DFT results

## CsAg₂AuTe₂ [C2/m]
r2SCAN results
density ρ: 6.46 g/cm³
decomposition energy (negative if stable): 14 meV per atom
atomization energy per atom: 2.87 eV/atom

## BeGa₂S₄ [I4̄2m]
r2SCAN results
density ρ: 3.40 g/cm³
decomposition energy (negative if stable): -16 meV per atom
atomization energy per atom: 3.99 eV/atom

## LiCaLuAu [F4̄3m]
r2SCAN results
heat of formation: -0.40 eV/atom

## Cs4Fe4O7F2 [P321]
r2SCAN results
calculated smallest direct gap: 2.72 eV

## LiBH4 [Cmc21]
DD-RSH-CAM results
calculated band gap Eg: 10.26 eV

## LaTe₂S [Cmcm]
rev-vdW-DF2 results
density ρ: 6.20 g/cm³
decomposition energy (negative if stable): -10 meV per atom
total DOS at the Fermi energy: 0.18 per eV per atom

## Li4Ni3GaGe2 [R3m]
a learned potential, on a structure that the potential relaxed and DFT didn't results
V_MLIP (MLIP-relaxed geometry, not DFT-relaxed): 12.16 Å3/atom
E_f (MLIP energy and geometry, not DFT-relaxed): -0.379 eV/atom
MLIP energy above competing phases (MLIP-relaxed structure, no DFT relaxation): 27 meV per atom

## LiOsIF₅ [P4/n]
r2SCAN results
mean atomic volume: 17.6 Å3/atom